DFT results

According to r²SCAN, one I atom captured by the Rh monovacancy in RhAl [Pm-3m] (I adjacent to 8 Al and 6 Rh) (remark: rough, from a coarse k-mesh) has an Ω_rel of 16.7 Å³.

According to DD-r²SCAN, S on As's site in zinc-blende AlAs [F-43m] (in its lowest form at each charge) (remark: not checked against measurements) has a relaxation volume ΔV_rel of the +1 charge state, Fermi energy at the valence band edge of -5.6 Å³, a relaxation volume in charge state +1 with the Fermi level at the conduction band minimum of -8.5 Å³, a slope of defect formation energy vs. (001) biaxial tensile strain, charge state +1, Fermi level at VBM of 29 meV/% and a slope of defect formation energy vs. tensile strain, uniaxial stress along [110], charge +1, Fermi level at the valence band edge of 14 meV/%.

According to HSE, a Mg-on-Ga substitution complexed with an As antisite on the Ga site in GaAs (ground-state structure at each charge state q) has an Ω_rel at q = 0 of 13.8 Å³, a lower bound over defect orientations of the formation energy change per unit tensile biaxial strain in the (001) plane, defect charge 0 of -72 meV/%, a biaxial strain coefficient of the defect formation energy ((001) plane, tensile positive), highest value over all orientations, charge state 0 of -71 meV/%, a minimum ∂E_form/∂ε over orientations, uniaxial tension along [110] with lateral relaxation, charge state 0 of -47 meV/% and a maximum ∂E_form/∂ε over orientations, uniaxial tension along [110] with lateral relaxation, charge state 0 of -24 meV/%.

According to r²SCAN, a Na-on-Zn substitution complexed with a Na-on-Zn substitution in zinc-blende ZnS (ground-state structure at each charge state q) (remark: the pair may not be bound; not checked against measurements) has a relaxation volume ΔV_rel of the -2 charge state, Fermi energy at the valence band edge of 23.8 Å³, a relaxation volume in charge state -2 with the Fermi level at the conduction band minimum of 5.1 Å³, a minimum dE_f/dε over defect orientations for biaxial tensile strain in the (001) plane, q = -2, EF at the VBM of -103 meV/%, a largest (most positive) strain derivative of the formation energy among defect orientations, (001) biaxial tension, charge state -2, Fermi level at the valence band maximum of -76 meV/%, a dE_f/dε for uniaxial stress ∥ [110] (ε > 0 in tension, q = -2, EF = E_VBM, min. over orientations) of -53 meV/% and a maximum strain derivative of the defect formation energy over orientations, uniaxial tension along [110], charge state -2, Fermi level at the VBM of -27 meV/%.